{"formula": "aqueous equilibrium [Ce(C2H5NO2)(OH)(H2O)5]³⁺ + C2H4NO2⁻ ⇌ [Ce(C2H5NO2)2(OH)2(H2O)4]²⁺", "case": "ligand, in any protonation state: glycinate", "xc": "r²SCAN-D4/SMD//B3LYP-D4 with 12 explicit outer waters", "remark": "the same calculation in ωB97M-V/SMD missed its lab check; the method's mean absolute error on like measurements is 2.9 log units", "log K for binding at 25 °C": 8.6}
{"formula": "aqueous binding of C7H4O3²⁻ to [Co(H2O)6]²⁺ yielding [Co(C7H4O3)(H2O)4] + 2 H2O", "case": "ligand, in any protonation state: salicylate", "xc": "ωB97M-V/SMD//B3LYP-D4 with 12 explicit outer waters", "remark": "this method missed its lab check; the method's mean absolute error on like measurements is 2.5 log units", "log K for binding at 25 °C": 10.3, "standard reaction Gibbs energy at 25 °C [kJ mol⁻¹]": -59.0}
{"formula": "[Cu(H2O)6]²⁺ + C7H6N2 ⇌ [Cu(C7H6N2)(H2O)5]²⁺ + H2O in water", "case": "ligand, in any protonation state: benzimidazole", "xc": "ωB97M-V/C-PCM//B3LYP-D4 with no outer waters", "remark": "the same calculation in ωB97M-V/SMD missed its lab check", "log K for binding at 25 °C": 5.5}
{"formula": "the aqueous equilibrium [CeF2(H2O)6]²⁺ + F⁻ ⇌ [CeF3(H2O)5]⁺ + H2O", "xc": "ωB97M-V/SMD//B3LYP-D4 with 12 explicit outer waters", "remark": "this method missed its lab check; the method's mean absolute error on like measurements is 2.5 log units", "log K for binding at 25 °C": 5.8, "standard reaction Gibbs energy at 25 °C [kJ mol⁻¹]": -33.1}
{"formula": "complexation reaction [Fe(H2O)6]³⁺ + C4H2O4²⁻ = [Fe(C4H2O4)(H2O)4]⁺ + 2 H2O in water", "case": "ligand, in any protonation state: maleate", "xc": "LC-ωPBE-D3(BJ)/SMD//B3LYP-D4 with no outer waters", "remark": "the same calculation in ωB97M-V/SMD missed its lab check; the method's mean absolute error on like measurements is 10.4 log units", "log K for binding at 25 °C": 25.1}
{"formula": "conversion of [Ni(H2PO4)2(H2O)4] to [Ni(H2PO4)3(H2O)3]⁻ in water by uptake of one H2PO4⁻ anion and loss of H2O", "case": "ligand, in any protonation state: phosphate", "xc": "PBE0-D3(BJ)/SMD//B3LYP-D4 with no outer waters", "remark": "the same calculation in ωB97M-V/SMD missed its lab check; the method's mean absolute error on like measurements is 10.0 log units", "log K for binding at 25 °C": 3.6}
{"formula": "complexation equilibrium [Hg(H2O)6]²⁺ + Br⁻ ⇌ [HgBr(H2O)5]⁺ + H2O in water", "xc": "r²SCAN-D4/SMD//B3LYP-D4 with 12 explicit outer waters", "remark": "the same calculation in ωB97M-V/SMD missed its lab check; the method's mean absolute error on like measurements is 2.9 log units", "log K for binding at 25 °C": 8.2}
{"formula": "formation of [SrBr(H2O)7]⁺ from [Sr(H2O)9]²⁺ and Br⁻ in aqueous solution with release of 2 H2O", "xc": "r²SCAN-D4/SMD//B3LYP-D4 with 12 explicit outer waters", "remark": "the same calculation in ωB97M-V/SMD missed its lab check; the method's mean absolute error on like measurements is 2.9 log units", "log K for binding at 25 °C": -1.3}
{"formula": "aqueous equilibrium [Ce(H2O)9]⁴⁺ + C6H5O7³⁻ ⇌ [Ce(C6H5O7)(H2O)5]⁺ + 4 H2O", "case": "ligand, in any protonation state: citrate", "xc": "LC-ωPBE-D3(BJ)/SMD//B3LYP-D4 with no outer waters", "remark": "the same calculation in ωB97M-V/SMD missed its lab check; the method's mean absolute error on like measurements is 10.4 log units", "log K for binding at 25 °C": 47.1}
{"formula": "formation of [BaCl(H2O)7]⁺ from [Ba(H2O)9]²⁺ and Cl⁻ in aqueous solution with release of 2 H2O", "xc": "ωB97M-V/SMD//B3LYP-D4 with 12 explicit outer waters", "remark": "this method missed its lab check; the method's mean absolute error on like measurements is 2.5 log units; a structure keeps a stray imaginary mode", "log K for binding at 25 °C": -2.2, "standard reaction Gibbs energy at 25 °C [kJ mol⁻¹]": 12.4}
{"formula": "reaction of [Ru(C2H8N2)(H2O)4]²⁺ with C2H8N2 in water to give [Ru(C2H8N2)2(H2O)2]²⁺ and 2 H2O", "case": "ligand, in any protonation state: ethylenediamine", "xc": "ωB97M-V/SMD//B3LYP-D4 with 12 explicit outer waters", "remark": "this method missed its lab check; the method's mean absolute error on like measurements is 2.5 log units; a structure keeps a stray imaginary mode", "log K for binding at 25 °C": 17.6, "standard reaction Gibbs energy at 25 °C [kJ mol⁻¹]": -100.4}